diamond cubic Si in Fd-3m, Sb on Si's site next to Se on Si's site, charge 0, spin 1/2, about C3v symmetry, nucleus: Si with 4 Si at 2.36 Å, 4.46 Å from the atom with the most spin, mean of 3 alike by hybrid DFT (HSE06) (remark: probably depends on the cell's size; the isotropic part lacks core polarization) → ²⁹Si HFC A_xx (principal value of smallest magnitude) -14.5 MHz, intermediate-magnitude principal value of the ²⁹Si hyperfine tensor -14.7 MHz, ²⁹Si A-tensor eigenvalue of greatest magnitude -14.8 MHz
4H-carborundum, V_C-Sc_Si pair, 4H polytype, charge 0, spin 1/2, on the hexagonal site of C and the quasi-cubic site of Si, about Cs symmetry, nucleus: Si with 3 C at 1.86 to 1.88 Å, with the most spin by hybrid DFT (HSE06) (remark: the isotropic part lacks core polarization) → ²⁹Si HFC A_xx (principal value of smallest magnitude) -174 MHz, intermediate-magnitude principal value of the ²⁹Si hyperfine tensor -176 MHz, ²⁹Si A-tensor eigenvalue of greatest magnitude -302 MHz
beta-trisilicon tetranitride, B_Si-Al_Si pair, charge -1, spin 1/2, about Cs symmetry, nucleus: Si with 4 N at 1.73 to 1.76 Å, 3.22 Å from the atom with the most spin, mean of 2 alike by hybrid DFT (HSE06) (remark: the isotropic part lacks core polarization) → ²⁹Si HFC A_xx (principal value of smallest magnitude) 2.47 MHz, intermediate-magnitude principal value of the ²⁹Si hyperfine tensor 4.21 MHz, ²⁹Si A-tensor eigenvalue of greatest magnitude 4.29 MHz